Calculations on the reaction SiCl3I* → SiCl3* + I* on Si-terminated IrSi(011) (axes b < a < c) with harmonic transition-state theory on RPBE//rev-vdW-DF2 yield a log10 of the backward rate constant in s⁻¹ (300 °C, per site at unit coverages) of -3.7 and a log10 of the reaction probability per collision from the gas (300 °C) of -10.6.

Calculations on the reaction Si-H + HCl → Si-Cl + H2 of one molecule with one Si-H bond in hydrogenated amorphous silicon carbide (SiC:H) with 42% H (modelled as Si40C44H60) (at one 1.51 Å bond picked as typical, with the attacked Si bonded to 1 H and 3 C, and the leaving H to 1 Si) with rev-vdW-DF2 on r²SCAN+rVV10 geometries (remark: barely checked against measurements; the glass is a bond-switching model; probably about 0.2 eV too low, to judge by coupled cluster on molecules) yield a transition-state energy (relative to the free gas and the empty glass) of 1.53 eV and an activation barrier (from the molecule's lowest state beside the bond) of 1.41 eV.